Fe7Co (space group Im-3m) by hybrid DFT (HSE06) -> net magnetic moment μ 2.7 μB per atom
SeO2 (selenious anhydride) (space group Pmc21), uniaxial strain ∥ [010]: +1% by HSE06+D3 -> softest optical mode frequency at q = 0 (negative if unstable) 34.51 cm^-1
NiAg3In2 (space group P2/m) by DFT (LDA) -> near-Fermi-level density of states (DOS, window half-width ≈ 0.2 eV) 0.347 states/eV per atom
BaSrCaFeO6 (space group F-43m) by DFT (LDA) -> net magnetic moment μ 0.4 μB per atom
BaGaSi (space group P-6m2) by optB88-vdW -> near-Fermi-level density of states (DOS, window half-width ≈ 0.2 eV) 0.489 states/eV per atom, average Fermi velocity 4.770 10⁵ m/s
Sc2AuAg (space group P4/mmm) by vdW-DF-cx -> near-Fermi-level density of states (DOS, window half-width ≈ 0.2 eV) 0.778 states/eV per atom, average Fermi velocity 4.165 10⁵ m/s
BeCdO2 (space group Pmn21) by DFT (r2SCAN) -> softest optical mode frequency at q = 0 (negative if unstable) 71.95 cm^-1
SrMo2Si2C (space group P4/mmm) by hybrid DFT (HSE06) -> softest optical mode frequency at q = 0 (negative if unstable) 141.4 cm^-1
Hf2PTe2 (space group C2/m) by HISS -> near-Fermi-level density of states (DOS, window half-width ≈ 0.4 eV) 0.241 states/eV per atom
CsK2RbAu2P2 (space group Pm), biaxially strained by -2% in the (001) plane by r2SCAN+D3(BJ) -> calculated electronic band gap 1.1 eV
TaVGe (space group P-62m) by MACE-MPA-0 (machine-learned potential) -> softest optical mode frequency at q = 0 (negative if unstable) 83.49 cm^-1
Ti2PtCuIn2 (space group P-6m2) by BEEF-vdW -> enthalpy of formation -0.3 eV per atom